Simulation summary

At the optB88-vdW//rev-vdW-DF2 level, the reaction Rh(acac)(cod)* + O* → Rh(cod)* + CH3C(O)2CHC(CH3)O* on Rh(100) (acac: acetylacetonate, cod: 1,5-cyclooctadiene) (remark: the same calculation in rev-vdW-DF2 missed its lab check; only an estimate, as no saddle converged) shows a ΔE‡ from the separately adsorbed reactants of 0.65 eV.